First-principles data

CaTl2O4 (Cmcm), neutral Ca vacancy, 42-atom cell, from the pure elements
functional: r²SCAN
energy of formation: 9.50 eV

trigonal Ni5Pd(10-10) slab (P-3m1, trigonal), slab thickness = 8.8 Å
functional: vdW-DF2
work function φ: 4.86 eV

monoclinic In2Ti3Se6 (C2/m, monoclinic)
functional: r²SCAN
lattice parameter a: 6.272 angstrom
unit-cell edge length b: 10.87 angstrom
length of lattice vector c: 8.033 angstrom
density ρ: 5.322 g cm⁻³
mean distance to the closest neighbouring atom: 2.682 angstrom
angle between the a and c axes of the conventional cell: 105.2 deg

rhombohedral Al6C3N2 (R-3m, rhombohedral), P_C defect (4-fold site), sublattice concentration 1/12
functional: PBEsol+D3(BJ)
remark: doubtful
total spin moment per cell: 0.003 Bohr magnetons
maximum atom-resolved spin moment: 0.000 Bohr magnetons

monoclinic GaSr2SbP(100) slab (P2_1/m, monoclinic), slab thickness = 20.9 Å
functional: HSE
mean density of states in a window of roughly ±0.2 eV centred on EF: 0.349 states/eV per atom

delafossite CoPtO2, Zn_Co defect, sublattice concentration 1/7
functional: r2SCAN+rVV10
mean density of states in a window of roughly ±0.4 eV centred on EF: 0.259 states/eV per atom

trigonal Mo6Nb2CN7 (P3m1, trigonal)
functional: r2SCAN+rVV10
mean density of states in a window of roughly ±0.4 eV centred on EF: 0.314 states/eV per atom

RhCu3Ga3 (P63/m)
functional: GGA-PBEsol
atomic volume: 13.0 Å³/atom

monoclinic Fe5O8 (C2/m, monoclinic)
functional: r2SCAN+rVV10
mean density of states in a window of roughly ±0.4 eV centred on EF: 0.263 states/eV per atom
near-EF spin polarization: -77.13 %
maximum atom-resolved spin moment: 4.043 Bohr magnetons

hexagonal Ni2SrGe (P6_3/mmc, hexagonal), V_Sr^× defect, 32 atoms/cell
functional: r²SCAN
average displacement of first-nearest-neighbor atoms away from the defect site: 0.000 angstrom
max. displacement of host atoms: 0.151 angstrom

monoclinic GaIn5TeSe5 (Cm, monoclinic), isolated sheet, thickness 1 layer
functional: rVV10
directional harmonic mean hole mass ⟨1/mh*⟩⁻¹: 0.276 m_e

MnRhPtAl (F-43m)
functional: r²SCAN
mean density of states in a window of roughly ±0.2 eV centred on EF: 0.274 states/eV per atom
⟨vF⟩: 6.835 10⁵ m/s
near-EF spin polarization: 41.73 %
maximum atom-resolved spin moment: 3.969 Bohr magnetons

tetragonal ZnCrZr2(110) slab (P4/mmm, tetragonal), slab thickness = 6.9 Å
functional: GGA-PBEsol
mean density of states in a window of roughly ±0.2 eV centred on EF: 1.075 states/eV per atom
near-EF spin polarization: -16.98 %
maximum atom-resolved spin moment: 1.732 Bohr magnetons

triclinic Y6Si2AsTe3 (P-1, triclinic), V_Y^× defect (next to 3 Si and 3 Te), 36 atoms/cell
functional: HSE12s
mean density of states in a window of roughly ±0.4 eV centred on EF: 0.196 states/eV per atom

monoclinic Cu3Pd7 (C2/m, monoclinic), V_Cu^× defect (next to 2 Cu and 10 Pd), 30-atom cell, Pd-rich growth conditions
functional: r2SCAN+SOC
remark: doubtful: it includes the strain energy of another functional's geometry
energy of formation: 1.19 eV

clinopyroxene ZnCaGe2O6(001) slab (C2/c, monoclinic), slab thickness = 5.2 Å
functional: LDA
remark: doubtful: it includes the strain energy of another functional's geometry
surface formation energy: 1.11 J/m²

V2Sn3S10 (C2/m), sheet, 2 layers
functional: r2SCAN+D3(BJ)
maximum atom-resolved spin moment: 1.107 Bohr magnetons

Nb4W3Mo4 (C2/m), (110) surface, 13.3 Å film
functional: HISS
mean density of states in a window of roughly ±0.2 eV centred on EF: 0.505 states/eV per atom

orthorhombic RhTi3(001) slab (Cmcm, orthorhombic), slab thickness = 4.4 Å
functional: HSE
work function φ: 4.02 eV

tetragonal SnInAu4Sb2 (I4/mmm, tetragonal), Ag_Au defect (next to 2 In, 2 Sb and 2 Sn), sublattice concentration 1/16
functional: HISS
mean density of states in a window of roughly ±0.4 eV centred on EF: 0.396 states/eV per atom

tetragonal La2AsTe(110) slab (P4/mmm, tetragonal), slab thickness = 12.5 Å
functional: HSE03
remark: doubtful
mean density of states in a window of roughly ±0.2 eV centred on EF: 0.308 states/eV per atom

trigonal GaIn2PAs2 (P3m1, trigonal), P_Ga^× defect (next to 3 As and 1 P), 48 atoms/cell
functional: GGA-PBEsol
calculated energy gap between occupied and unoccupied states: 0.000 eV

monoclinic Au4Pd3Sc2(001) slab (C2/m, monoclinic), slab thickness = 8.0 Å
functional: GGA-PBEsol
work function φ: 4.82 eV

rhombohedral Sr2NaKBr6 (R3, rhombohedral), V_Br^× defect (site 2 of 2), 30 atoms/cell
functional: GGA-PBEsol
total spin moment per cell: 1 Bohr magnetons
maximum atom-resolved spin moment: 0.055 Bohr magnetons